SrSn2 (P-3m1) / r2SCAN+rVV10 / net spin moment 0.0 μB per atom
Fe<sub>4</sub>CoAl<sub>2</sub> (R3m, #160) / r2SCAN meta-GGA / mean atomic volume 12 Å3/atom